{"compound": "(GdₓLa₁₋ₓ)₂Sn₂O₇ (x = 0.375)", "space_group": "Fd-3m", "system": "disordered solid solution", "method": "DFT (r2SCAN)", "mean absolute spin magnetic moment within Gd atomic spheres [μB]": 6.84}
{"compound": "VₓMn₁₋ₓO₂ (x = 0.5)", "space_group": "P4₂/mnm", "system": "disordered solid solution", "method": "r²SCAN+U", "mean absolute spin magnetic moment within Mn atomic spheres [μB]": 2.57, "mean absolute spin magnetic moment within V atomic spheres [μB]": 0.80}
{"compound": "PtₓMo₁₋ₓSe₂ (x = 0.75)", "space_group": "P-3m1", "system": "disordered solid solution", "method": "r²SCAN+rVV10", "mean absolute spin magnetic moment within Mo atomic spheres [μB]": 0.56}
{"compound": "(VₓAl₁₋ₓ)₂O₃ (x = 0.25)", "space_group": "R-3c", "system": "disordered solid solution", "method": "r²SCAN+U", "mean absolute spin magnetic moment within V atomic spheres [μB]": 1.48}
{"compound": "Be0.933V0.067Te", "space_group": "F-43m", "system": "random alloy", "method": "DFT (r2SCAN)", "mean absolute spin magnetic moment within V atomic spheres [μB]": 2.46}
{"compound": "Co2Mn0.75Zr0.25Sn", "space_group": "Fm-3m", "system": "random alloy", "method": "DFT (r2SCAN)", "mean absolute spin magnetic moment within Co atomic spheres [μB]": 1.04, "mean absolute spin magnetic moment within Mn atomic spheres [μB]": 3.47, "mean absolute spin magnetic moment within Zr atomic spheres [μB]": 0.22}
{"compound": "FeₓNi₁₋ₓSi (x = 0.25)", "space_group": "P2₁3", "system": "disordered solid solution", "method": "DFT (r2SCAN)", "mean absolute spin magnetic moment within Fe atomic spheres [μB]": 0.41}
{"compound": "MnAl₁₋ₓIrₓ (x = 0.5)", "space_group": "P4/mmm", "system": "disordered solid solution", "method": "DFT (r2SCAN)", "mean absolute spin magnetic moment within Mn atomic spheres [μB]": 3.52}
{"compound": "VₓNb₁₋ₓPt₂ (x = 0.75)", "space_group": "Immm", "system": "disordered solid solution", "method": "DFT (r2SCAN)", "mean absolute spin magnetic moment within V atomic spheres [μB]": 1.07}
{"compound": "MoCoB", "space_group": "I4/mcm", "system": "random alloy", "method": "DFT (r2SCAN)", "mean absolute spin magnetic moment within Co atomic spheres [μB]": 1.21, "mean absolute spin magnetic moment within Mo atomic spheres [μB]": 0.05}
{"compound": "GdV0.875Ti0.125O3", "space_group": "Pnma", "system": "random alloy", "method": "r²SCAN+U", "mean absolute spin magnetic moment within Gd atomic spheres [μB]": 6.83, "mean absolute spin magnetic moment within V atomic spheres [μB]": 1.59, "mean absolute spin magnetic moment within Ti atomic spheres [μB]": 0.08}
{"compound": "FeNiMnAl", "space_group": "I4/mmm", "system": "disordered solid solution", "method": "DFT (r2SCAN)", "mean absolute spin magnetic moment within Fe atomic spheres [μB]": 2.51, "mean absolute spin magnetic moment within Ni atomic spheres [μB]": 0.66, "mean absolute spin magnetic moment within Mn atomic spheres [μB]": 3.40, "mean absolute spin magnetic moment within Al atomic spheres [μB]": 0.09}
{"compound": "Ni₀.₃₃₃Zn₂.₆₆₇V₂O₈", "space_group": "Cmce", "system": "disordered solid solution", "method": "r²SCAN+U", "mean absolute spin magnetic moment within Ni atomic spheres [μB]": 1.69}
{"compound": "LuₓGd₁₋ₓTaO₄ (x = 0.25)", "space_group": "P2/c", "system": "disordered solid solution", "method": "DFT (r2SCAN)", "mean absolute spin magnetic moment within Gd atomic spheres [μB]": 6.87}
{"compound": "BaMo₀.₅Zr₀.₅(PO₄)₂", "space_group": "P-1", "system": "disordered solid solution", "method": "r²SCAN+U", "mean absolute spin magnetic moment within Mo atomic spheres [μB]": 1.11}
{"compound": "PtₓMo₁₋ₓSe₂ (x = 0.65)", "space_group": "P-3m1", "system": "disordered solid solution", "method": "r²SCAN+rVV10", "mean absolute spin magnetic moment within Mo atomic spheres [μB]": 0.38}
{"compound": "(CrₓFe₁₋ₓ)₂B (x = 0.75)", "space_group": "I4/mcm", "system": "disordered solid solution", "method": "DFT (r2SCAN)", "mean absolute spin magnetic moment within Cr atomic spheres [μB]": 0.28, "mean absolute spin magnetic moment within Fe atomic spheres [μB]": 2.15}
{"compound": "Ti5Si0.75Ga2.25", "space_group": "P63/mcm", "system": "random alloy", "method": "DFT (r2SCAN)", "mean absolute spin magnetic moment within Ti atomic spheres [μB]": 0.19}
{"compound": "SrₓCa₁₋ₓV₃O₇ (x = 0.625)", "space_group": "Pnma", "system": "disordered solid solution", "method": "r²SCAN+U", "mean absolute spin magnetic moment within V atomic spheres [μB]": 0.70}
{"compound": "NbNiₓCr₁₋ₓP (x = 0.5)", "space_group": "Pnma", "system": "disordered solid solution", "method": "DFT (r2SCAN)", "mean absolute spin magnetic moment within Nb atomic spheres [μB]": 0.08, "mean absolute spin magnetic moment within Cr atomic spheres [μB]": 1.33}
{"compound": "NiFeGeO₄", "space_group": "Fd-3m", "system": "disordered solid solution", "method": "r²SCAN+U", "mean absolute spin magnetic moment within Fe atomic spheres [μB]": 3.47, "mean absolute spin magnetic moment within Ni atomic spheres [μB]": 1.70, "mean absolute spin magnetic moment within O atomic spheres [μB]": 0.06}
{"compound": "(CoₓPd₁₋ₓ)₂MnAl (x = 0.75)", "space_group": "Fm-3m", "system": "disordered solid solution", "method": "DFT (r2SCAN)", "mean absolute spin magnetic moment within Co atomic spheres [μB]": 1.14, "mean absolute spin magnetic moment within Pd atomic spheres [μB]": 0.19, "mean absolute spin magnetic moment within Mn atomic spheres [μB]": 3.24, "mean absolute spin magnetic moment within Al atomic spheres [μB]": 0.09}
{"compound": "CaMo0.5Fe0.5O3", "space_group": "Pnma", "system": "random alloy", "method": "r²SCAN+U", "mean absolute spin magnetic moment within Fe atomic spheres [μB]": 3.87, "mean absolute spin magnetic moment within Mo atomic spheres [μB]": 0.47}
{"compound": "(VₓAl₁₋ₓ)₂O₃ (x = 0.125)", "space_group": "R-3c", "system": "disordered solid solution", "method": "r²SCAN+U", "mean absolute spin magnetic moment within V atomic spheres [μB]": 1.50}
{"compound": "Ti₅Ge₂.₂₅Ga₀.₇₅", "space_group": "P6₃/mcm", "system": "disordered solid solution", "method": "DFT (r2SCAN)", "mean absolute spin magnetic moment within Ti atomic spheres [μB]": 0.07}
{"compound": "Ba0.5Ca1.5CuO3", "space_group": "Immm", "system": "random alloy", "method": "DFT (r2SCAN)", "mean absolute spin magnetic moment within Cu atomic spheres [μB]": 0.46}
{"compound": "SrZrₓRu₁₋ₓO₃ (x = 0.25)", "space_group": "Pnma", "system": "disordered solid solution", "method": "DFT (r2SCAN)", "mean absolute spin magnetic moment within Ru atomic spheres [μB]": 1.12, "mean absolute spin magnetic moment within O atomic spheres [μB]": 0.12}
{"compound": "MnₓHf₁₋ₓCoGe (x = 0.25)", "space_group": "Pnma", "system": "disordered solid solution", "method": "DFT (r2SCAN)", "mean absolute spin magnetic moment within Mn atomic spheres [μB]": 3.84, "mean absolute spin magnetic moment within Co atomic spheres [μB]": 0.93}
{"compound": "GdₓSc₁₋ₓAlO₃ (x = 0.875)", "space_group": "Pnma", "system": "disordered solid solution", "method": "DFT (r2SCAN)", "mean absolute spin magnetic moment within Gd atomic spheres [μB]": 6.86}
{"compound": "NiₓCo₁₋ₓTiO₃ (x = 0.75)", "space_group": "R-3", "system": "disordered solid solution", "method": "r²SCAN+U", "mean absolute spin magnetic moment within Co atomic spheres [μB]": 2.58, "mean absolute spin magnetic moment within Ni atomic spheres [μB]": 1.69, "mean absolute spin magnetic moment within O atomic spheres [μB]": 0.05}
{"compound": "La0.5Ca0.5Mg2Ni9", "space_group": "R-3m", "system": "random alloy", "method": "DFT (r2SCAN)", "mean absolute spin magnetic moment within La atomic spheres [μB]": 0.06, "mean absolute spin magnetic moment within Ni atomic spheres [μB]": 0.46}
{"compound": "VMoₓP₁₋ₓO₅ (x = 0.25)", "space_group": "P4/n", "system": "disordered solid solution", "method": "r²SCAN+U+rVV10", "mean absolute spin magnetic moment within V atomic spheres [μB]": 0.18}